At the r2SCAN+rVV10 level, HfZrTaN3 (C2/c) (remark: doubtful: the cell and its end members may not have kept one structure) shows an E_mix (ref. Hf2TaN3 and Zr2TaN3, both Immm) of -1.218 meV atom⁻¹.

According to DFT-LDA, YAuP2 (I-4m2) has an atomic volume of 19.0 Å^3/atom.